First-principles data

MnRhNiSn (F-43m), +3% isotropic strain within the (111) plane | PBEsol | net magnetization 1.07 Bohr magnetons per atom [measured: unstrained MnRhNiSn (L2_1 Heusler, Fm-3m): saturation moment per atom 1.01 μB]
DyRuSi (Pnma) | PBE | net magnetization 1.65 Bohr magnetons per atom
NdGeSi (Imma), -4.5% equibiaxial strain in (001), other strain components zero | LDA | net magnetization 1.15 Bohr magnetons per atom
FeNiMn4O8 (P1) | r²SCAN | net magnetization 0.71 Bohr magnetons per atom
CoMg2 (P-3m1) | SCAN | net magnetization 0.53 Bohr magnetons per atom
NiCrO4 (nickel(II) chromate) (Cmcm) | LDA | net magnetization 0.25 Bohr magnetons per atom
Heusler MnCo2Sb | PBE | net magnetization 1.48 Bohr magnetons per atom
IrRhCo8 (P3m1) | PBE | net magnetization 1.41 Bohr magnetons per atom
NiO (nickelous oxide) (R-3m), +3% equibiaxial strain in (0001), other strain components zero | AM05+U | net magnetization 0.00 Bohr magnetons per atom
Na5AgMn3O6 (C2/c) | r²SCAN | net magnetization 0.00 Bohr magnetons per atom
KNaFeF4 (I4mm), external pressure of 3 GPa | vdW-DF2 | net magnetization 0.00 Bohr magnetons per atom
ilmenite TiFeO3 (R-3), uniaxial strain ∥ [0001]: +2% | r²SCAN | net magnetization 0.80 Bohr magnetons per atom